DFT results

[GGA-PBEsol] Ac₂HfN₂O₂ (I4/mmm, No. 139): isotropic shear modulus μ (Hill approximation) = 82.35 GPa, VRH Young's modulus = 210.5 GPa, single-crystal elastic constant C11 = 297.1 GPa, single-crystal elastic constant C12 = 66.15 GPa, single-crystal elastic constant C13 = 99.78 GPa
[PET-OMat-S (machine-learned potential)] In2GaP2As (Immm): isotropic shear modulus μ (Hill approximation) = 30.36 GPa, VRH Young's modulus = 79.64 GPa, Poisson's ratio νH in the Hill approximation = 0.311, longitudinal wave velocity of the polycrystalline aggregate = 4.349 km/s, shear sound speed (polycrystalline) = 2.276 km/s, Debye temperature from elastic wave velocities = 276.5 K
[SevenNet-0 (machine-learned potential)] Mo₃GaC₂ (P6₃/mmc, No. 194): isotropic shear modulus μ (Hill approximation) = 44.46 GPa, VRH Young's modulus = 125.6 GPa, single-crystal elastic constant C11 = 281.8 GPa, single-crystal elastic constant C12 = 201.4 GPa, single-crystal elastic constant C13 = 224.8 GPa, single-crystal elastic constant C33 = 300.0 GPa
[PET-OMat-S+D3(BJ) (machine-learned potential)] CaVI₄ (P2/m, No. 10): isotropic shear modulus μ (Hill approximation) = 10.21 GPa, VRH Young's modulus = 25.62 GPa, Poisson's ratio νH in the Hill approximation = 0.255
[PET-OMat-S (machine-learned potential)] Ca₄PtAg (C2/c, No. 15): isotropic shear modulus μ (Hill approximation) = 9.95 GPa, VRH Young's modulus = 26.71 GPa, Poisson's ratio νH in the Hill approximation = 0.343, longitudinal wave velocity of the polycrystalline aggregate = 3.148 km/s, shear sound speed (polycrystalline) = 1.540 km/s, Debye temperature from elastic wave velocities = 164.7 K
[MACE-MPA-0 (machine-learned potential)] Hf₂PtNiGe₂ (R3m, No. 160), on the lattice of Ti2PtNiGe2: isotropic shear modulus μ (Hill approximation) = 73.77 GPa, VRH Young's modulus = 201.5 GPa, single-crystal elastic constant C11 = 342.3 GPa, single-crystal elastic constant C12 = 200.8 GPa, single-crystal elastic constant C13 = 196.0 GPa, single-crystal elastic constant C33 = 377.8 GPa
[PET-OMat-S (machine-learned potential)] AuIn₂SnBi (P3m1, No. 156): isotropic shear modulus μ (Hill approximation) = 9.05 GPa, VRH Young's modulus = 25.26 GPa, single-crystal elastic constant C11 = 50.55 GPa, single-crystal elastic constant C12 = 36.49 GPa, single-crystal elastic constant C13 = 33.87 GPa, single-crystal elastic constant C33 = 54.49 GPa
[MACE-MPA-0 (machine-learned potential)] CuBi₃O₆ (P2/m, No. 10): isotropic shear modulus μ (Hill approximation) = 27.66 GPa, VRH Young's modulus = 74.62 GPa, Poisson's ratio νH in the Hill approximation = 0.349, longitudinal wave velocity of the polycrystalline aggregate = 3.720 km/s, shear sound speed (polycrystalline) = 1.793 km/s, Debye temperature from elastic wave velocities = 242.4 K
[SevenNet-l3i5 (machine-learned potential)] Sc₅As₄Se (Immm, No. 71): isotropic shear modulus μ (Hill approximation) = 38.51 GPa, VRH Young's modulus = 99.65 GPa, Poisson's ratio νH in the Hill approximation = 0.294, longitudinal wave velocity of the polycrystalline aggregate = 5.230 km/s, shear sound speed (polycrystalline) = 2.827 km/s, Debye temperature from elastic wave velocities = 341.6 K
[SevenNet-l3i5+D3(BJ) (machine-learned potential)] Cd3Zn2Se4Te (Imm2): isotropic shear modulus μ (Hill approximation) = 14.90 GPa, VRH Young's modulus = 40.79 GPa, Poisson's ratio νH in the Hill approximation = 0.369, longitudinal wave velocity of the polycrystalline aggregate = 3.585 km/s, shear sound speed (polycrystalline) = 1.633 km/s, Debye temperature from elastic wave velocities = 182.5 K
[GGA-PBEsol] NaCdF₃ (R3c, No. 161): isotropic shear modulus μ (Hill approximation) = 20.30 GPa, VRH Young's modulus = 54.48 GPa, single-crystal elastic constant C11 = 89.82 GPa, single-crystal elastic constant C12 = 50.60 GPa, single-crystal elastic constant C13 = 44.30 GPa
[PET-OMat-S (machine-learned potential)] Ti6PdSn (P-3): isotropic shear modulus μ (Hill approximation) = 52.99 GPa, VRH Young's modulus = 138.7 GPa, maximum zone-centre phonon frequency ω_max of the modelled cell = 312.0 cm⁻¹, total energy with respect to the Pm3̄-ordered phase = -6.445 meV atom⁻¹, Poisson's ratio νH in the Hill approximation = 0.309, longitudinal wave velocity of the polycrystalline aggregate = 5.550 km/s
[MACE-MPA-0 (machine-learned potential)] MgCa (Pm-3m): isotropic shear modulus μ (Hill approximation) = 15.18 GPa, VRH Young's modulus = 37.73 GPa, single-crystal elastic constant C11 = 34.47 GPa, single-crystal elastic constant C12 = 19.48 GPa, single-crystal elastic constant C44 = 24.25 GPa, Poisson's ratio νH in the Hill approximation = 0.243
[PET-OMat-S+D3(BJ) (machine-learned potential)] As₄S₂TeSeCl₄ (Cm, No. 8) (remark: doubtful: it relaxed to a cell whose proportions differ from the given one's by over 8%): isotropic shear modulus μ (Hill approximation) = 14.25 GPa, VRH Young's modulus = 36.21 GPa, Poisson's ratio νH in the Hill approximation = 0.270
[PET-MAD-S 1.6 (machine-learned potential)] La₄PSe₃ (I4/mmm, No. 139): isotropic shear modulus μ (Hill approximation) = 36.28 GPa, VRH Young's modulus = 92.74 GPa, single-crystal elastic constant C11 = 170.8 GPa, single-crystal elastic constant C12 = 23.12 GPa, single-crystal elastic constant C13 = 19.58 GPa, single-crystal elastic constant C33 = 161.3 GPa
[SevenNet-l3i5 (machine-learned potential)] Ba₃Ga₄Si₂ (C2/m, No. 12): isotropic shear modulus μ (Hill approximation) = 17.86 GPa, VRH Young's modulus = 46.66 GPa, Poisson's ratio νH in the Hill approximation = 0.306, longitudinal wave velocity of the polycrystalline aggregate = 3.610 km/s, shear sound speed (polycrystalline) = 1.908 km/s, Debye temperature from elastic wave velocities = 208.9 K
[MACE-MPA-0 (machine-learned potential)] CoPtNi3Al5 (I4/mmm): isotropic shear modulus μ (Hill approximation) = 63.25 GPa, VRH Young's modulus = 169.9 GPa, maximum zone-centre phonon frequency ω_max of the modelled cell = 342.6 cm⁻¹, total energy minus that of the P4mm configuration in which 18% of pairs are unlike = 6.721 meV atom⁻¹, Poisson's ratio νH in the Hill approximation = 0.343, longitudinal wave velocity of the polycrystalline aggregate = 5.925 km/s
[r²SCAN] MgIn2Se4 (P-42m): isotropic shear modulus μ (Hill approximation) = 17.59 GPa, VRH Young's modulus = 45.19 GPa, single-crystal elastic constant C11 = 50.96 GPa, single-crystal elastic constant C12 = 34.09 GPa, single-crystal elastic constant C13 = 25.98 GPa
[MACE-MPA-0 (machine-learned potential)] BaCa2Cu2Si2 (R-3m): isotropic shear modulus μ (Hill approximation) = 17.57 GPa, VRH Young's modulus = 42.95 GPa, single-crystal elastic constant C11 = 71.52 GPa, single-crystal elastic constant C12 = 13.01 GPa, single-crystal elastic constant C13 = 13.36 GPa, single-crystal elastic constant C33 = 29.26 GPa
[MACE-MPA-0 (machine-learned potential)] Ba₂LaCoO₆ (Fm3̄m, No. 225): isotropic shear modulus μ (Hill approximation) = 23.88 GPa, VRH Young's modulus = 66.64 GPa, Poisson's ratio νH in the Hill approximation = 0.395, longitudinal wave velocity of the polycrystalline aggregate = 4.688 km/s, shear sound speed (polycrystalline) = 1.950 km/s, Debye temperature from elastic wave velocities = 266.1 K
[MACE-MPA-0 (machine-learned potential)] Nb2Co3NiSi6 (R3m): isotropic shear modulus μ (Hill approximation) = 61.83 GPa, VRH Young's modulus = 166.1 GPa, single-crystal elastic constant C11 = 245.9 GPa, single-crystal elastic constant C12 = 122.2 GPa, single-crystal elastic constant C13 = 136.3 GPa, single-crystal elastic constant C33 = 321.7 GPa
[PET-OMat-S (machine-learned potential)] CuTiNS (R-3m): isotropic shear modulus μ (Hill approximation) = 32.66 GPa, VRH Young's modulus = 90.17 GPa, single-crystal elastic constant C11 = 169.9 GPa, single-crystal elastic constant C12 = 120.2 GPa, single-crystal elastic constant C13 = 92.74 GPa, single-crystal elastic constant C33 = 181.5 GPa
[MACE-MPA-0+D3(BJ) (machine-learned potential)] La₂Y₂O₄I₃Br (I4mm, No. 107): isotropic shear modulus μ (Hill approximation) = 24.67 GPa, VRH Young's modulus = 59.50 GPa, single-crystal elastic constant C11 = 121.2 GPa, single-crystal elastic constant C12 = 31.53 GPa, single-crystal elastic constant C13 = 18.21 GPa, single-crystal elastic constant C33 = 23.25 GPa
[MACE-MPA-0 (machine-learned potential)] ZrAgPb (I4/mmm, No. 139): isotropic shear modulus μ (Hill approximation) = 30.99 GPa, VRH Young's modulus = 83.79 GPa, single-crystal elastic constant C11 = 130.1 GPa, single-crystal elastic constant C12 = 93.03 GPa, single-crystal elastic constant C13 = 60.78 GPa, single-crystal elastic constant C33 = 158.3 GPa
[PET-OMat-S (machine-learned potential)] YReNi₄ (F4̄3m, No. 216): isotropic shear modulus μ (Hill approximation) = 35.04 GPa, VRH Young's modulus = 97.76 GPa, single-crystal elastic constant C11 = 220.3 GPa, single-crystal elastic constant C12 = 122.5 GPa, single-crystal elastic constant C44 = 27.96 GPa, Poisson's ratio νH in the Hill approximation = 0.395
[SevenNet-0 (machine-learned potential)] ZnMnSi (P4/nmm) (remark: not the ground state): isotropic shear modulus μ (Hill approximation) = 19.62 GPa, VRH Young's modulus = 55.11 GPa, single-crystal elastic constant C11 = 117.9 GPa, single-crystal elastic constant C12 = 59.71 GPa, single-crystal elastic constant C13 = 91.97 GPa, single-crystal elastic constant C33 = 204.1 GPa
[PET-MAD-S 1.6 (machine-learned potential)] Mo₂NbW₅ (Cmmm, No. 65), on the lattice of Ta2NbW5: isotropic shear modulus μ (Hill approximation) = 91.76 GPa, VRH Young's modulus = 236.8 GPa, Poisson's ratio νH in the Hill approximation = 0.290, longitudinal wave velocity of the polycrystalline aggregate = 4.547 km/s, shear sound speed (polycrystalline) = 2.473 km/s, Debye temperature from elastic wave velocities = 321.6 K
[SevenNet-l3i5 (machine-learned potential)] Pd₆IrPt (P4/mmm, No. 123): isotropic shear modulus μ (Hill approximation) = 65.11 GPa, VRH Young's modulus = 177.0 GPa, single-crystal elastic constant C11 = 258.2 GPa, single-crystal elastic constant C12 = 182.2 GPa, single-crystal elastic constant C13 = 185.7 GPa, single-crystal elastic constant C33 = 259.0 GPa
[PET-OMat-S (machine-learned potential)] Co₆Al₂BC (R3̄m, No. 166): isotropic shear modulus μ (Hill approximation) = 117.6 GPa, VRH Young's modulus = 297.8 GPa, single-crystal elastic constant C11 = 360.7 GPa, single-crystal elastic constant C12 = 124.3 GPa, single-crystal elastic constant C13 = 153.5 GPa, single-crystal elastic constant C33 = 328.5 GPa
[MACE-MPA-0+D3(BJ) (machine-learned potential)] MgIn₂Se₂S₂ (C2, No. 5): isotropic shear modulus μ (Hill approximation) = 17.52 GPa, VRH Young's modulus = 45.43 GPa, Poisson's ratio νH in the Hill approximation = 0.297, longitudinal wave velocity of the polycrystalline aggregate = 3.768 km/s, shear sound speed (polycrystalline) = 2.025 km/s, Debye temperature from elastic wave velocities = 226.0 K
[MACE-MPA-0+D3(BJ) (machine-learned potential)] HfZr₂S₆ (P3̄1m, No. 162): isotropic shear modulus μ (Hill approximation) = 25.00 GPa, VRH Young's modulus = 64.06 GPa, single-crystal elastic constant C11 = 158.7 GPa, single-crystal elastic constant C12 = 34.43 GPa, single-crystal elastic constant C13 = 16.38 GPa, single-crystal elastic constant C33 = 52.86 GPa
[SevenNet-l3i5 (machine-learned potential)] Ac₂SeTeH₂ (P3̄m1, No. 164), on the lattice of Ac2SeTeF2: isotropic shear modulus μ (Hill approximation) = 23.79 GPa, VRH Young's modulus = 59.28 GPa, single-crystal elastic constant C11 = 69.64 GPa, single-crystal elastic constant C12 = 21.43 GPa, single-crystal elastic constant C13 = 19.16 GPa, single-crystal elastic constant C33 = 92.95 GPa